Calculations on a Si atom occupying a S lattice site (Si_S) in 1T-platinum(IV) sulfide (substituted fraction x = 1/18) with r2SCAN+D3(BJ)-ATM yield a calculated energy separation between the highest filled and lowest empty states of 0.066 eV. With HSE, we obtain for a Cd atom occupying an In lattice site (Cd_In) (site 1 of 2) in In2AlAs3 (P63mc, hexagonal) (substituted fraction x = 1/16) a calculated energy separation between the highest filled and lowest empty states of 0.000 eV. Calculations on CaZnSb2 (C2/m) with vdW-DF2 yield a calculated energy separation between the highest filled and lowest empty states of 0.000 eV. With GGA-PBEsol, we obtain for a neutral Te antisite on the Se site (Te_Se) (site 4 of 4) in TiMo3Se4Te4 (P3m1, trigonal) (periodic cell with 36 atoms) a calculated energy separation between the highest filled and lowest empty states of 0.000 eV.